Computed values

| crystal | space group | system | method | remark | result | lab value |
|---|---|---|---|---|---|---|
| Rb$_{2}$Sn$_{2}$AsBi | P3m1 | - | LAK | - | E$_{form}$ -0.4 eV per atom | - |
| Ti$_{4}$Cu$_{3}$Ni$_{3}$ intermetallic | Cmmm | 1 + 1 superlattice | MACE-MPA-0 (machine-learned potential) | - | mean atomic volume 13 Å³ per atom | - |
| Mg2GeSiN4 | I-4 | - | WC | - | electron band mass 0.47 m₀ | - |
| Pt2CoNi2Al3 | R3m | - | DFT (LDA) | - | net magnetic moment μ 0.2 μB per atom | - |
| ZnMg$_{3}$Se$_{2}$S$_{2}$ | Cmm2 | 1 + 1 superlattice | GW (G₀W₀@PBEsol) | - | calculated energy gap 3.7 eV | - |
| chalcopyrite ZnGeAs$_{2}$ | I-42d | - | HSE12 | - | calculated energy gap 1.3 eV | band gap 1.15 eV (chalcopyrite, 300 K) |
| AlTiZrHfN | Pmma | 2 + 2 superlattice | HISS | - | D(E) averaged from about 0.4 eV below to about 0.4 eV above E$_{F}$ 0.371 states/eV per atom | - |
| cubic antiperovskite SnBa$_{3}$O | - | - | B1WC | doubtful: the k-points may have missed a band edge, or a crossing of bands | calculated energy gap 0.3 eV | - |